DFT results

Compound & Space group & System & Theory & Remark & Result \\
\hline
triclinic SrAs$_{2}$Se$_{3}$S & No. 1 & - & DFT-PBEsol & - & volume 27.2 Å³ per atom \\
PuIr2Si2 & P4/nmm & - & optB86b-vdW+SOC & not the ground state & density of states within about 0.2 eV of the Fermi level 1.546 states/eV per atom; largest spin moment on one atom 4.357 μB; largest orbital moment on one atom, in size 2.806 μB \\
monoclinic In$_{4}$Al$_{2}$NP$_{5}$ & No. 6 & Si$_{\mathrm{Al}}$ defect (site 2 of 2), substituted fraction x = 1/4 & r²SCAN+rVV10 & - & substitution energy 1.60 eV \\
tetragonal LaPb & No. 141 & (001) surface plane, film thickness 5.5 Å & HSE12 & doubtful & work function 2.65 eV \\
orthorhombic ordered ZrS$_{0.5}$Se$_{1.5}$ & No. 31 & isolated sheet, 1L & r²SCAN+D3(BJ) & - & cleavage energy 0.32 J/m² \\
Bi2Sb2SeTe5 & C2/m & Mn substituting for Bi, 1 in 6 & r²SCAN+D3(BJ) & doubtful: the moment doesn't fit the electron count, so bands are partly filled on this k-mesh & net spin moment of the cell 4.222 μB; largest spin moment on one atom 4.340 μB \\
tetragonal Nb$_{7}$V & No. 139 & Zr$_{\mathrm{V}}$ defect, substituted fraction x = 1/4 & DFT-PBEsol & - & substitution energy 0.17 eV \\
2H-tungsten(IV) telluride & No. 194 & Ti$_{\mathrm{W}}$ defect, x_Ti = 12.5% & r²SCAN+rVV10 & doubtful: the moment doesn't fit the electron count, so bands are partly filled on this k-mesh & net spin moment of the cell 1.443 μB; largest spin moment on one atom 0.283 μB \\
trigonal TiSi$_{2}$C$_{3}$ & No. 156 & (11$\bar{2}$0) surface plane, film thickness 4.7 Å & DFT-HSE06 & - & ionization potential 4.85 eV \\
hexagonal Mo$_{2}$Ru$_{3}$Ni & No. 187 & W$_{\mathrm{Mo}}$ defect, x_W = 25% & OFR2 & doubtful & net spin moment of the cell 0.958 μB; largest spin moment on one atom 0.375 μB \\
orthorhombic Au$_{4}$AgCu$_{2}$ & No. 55 & Au$_{\mathrm{Ag}}^{0}$ defect, 28 atoms/cell & mBEEF & - & density of states within about 0.4 eV of the Fermi level 0.306 states/eV per atom \\
rhombohedral HfZr$_{3}$WC$_{5}$ & No. 160 & Ta$_{\mathrm{Hf}}$ defect, substituted fraction x = 1/4 & optPBE-vdW & doubtful: the cells may differ in a second way, such as a distortion that only some of them made, so their differences needn't come from the stated change & density of states within about 0.4 eV of the Fermi level 0.215 states/eV per atom \\